## Al1 N1, Zn_Al–Ti_Al complex, charge -1, spin 1/2, about Cs symmetry, nucleus: Al with 4 N at 1.86 to 1.89 Å, 3.01 Å from the atom with the most spin, mean of 2 alike
HSE06 results
remark: the isotropic part lacks core polarization
principal ²⁷Al hyperfine coupling of smallest magnitude: 12.7 MHz
intermediate-magnitude principal value of the ²⁷Al hyperfine tensor: 13.5 MHz
largest-magnitude principal value of the ²⁷Al hyperfine tensor: 15.3 MHz